Calculated properties

Task: estimate the r2SCAN ΔSCF on r2SCAN+rVV10 geometries result for a surface Al atom (bonded to 4 O, and to O of the adsorbate; 2.4 Å below the adsorbate-free surface's top heavy atom) beside intact adsorbed H2O on pristine surface of amorphous Al₂O₃ (coverage 0.90 × 10¹⁴ cm⁻²) (remark: one small patch, and a learned potential made the glass; its calibration, in a metal, may not carry over; at best metastable, as a reacted form is lower).
Answer: core-level Al 2p3/2 binding energy (from the vacuum level of the adsorbate-free surface, calibrated to one measured line) 80.39 eV

Q: What does r2SCAN ΔSCF on r2SCAN+rVV10 geometries give for a surface Al atom (bonded to 6 Ni and 2 Al, and to F and C of the adsorbate; 0.5 Å above the adsorbate-free surface's top heavy atom) beside reacted CF (split into C (on Al and Ni) and F (on Al)) on bare NiAl (110) substrate (coverage 1.08 × 10¹⁴ cm⁻²) (remark: its lab check passed, but had no case like this; its calibration, in a metal, may not carry over; other products may be lower)?
A: The core-level Al 2p3/2 binding energy (from the Fermi level, calibrated to one measured line) is 72.84 eV.

Q: What does r2SCAN ΔSCF on r2SCAN+rVV10 geometries give for a surface Al atom (bonded to 6 Ru and 4 Al, and to Al of the adsorbate; 0.1 Å below the adsorbate-free surface's top heavy atom) beside intact adsorbed AlMeCl2 on bare RuAl (110) substrate (coverage 1.00 × 10¹⁴ cm⁻²) (remark: its lab check passed, but had no case like this; its calibration, in a metal, may not carry over; at best metastable, as a reacted form is lower)?
A: The core-level Al 2p3/2 binding energy (from the Fermi level, calibrated to one measured line) is 71.74 eV.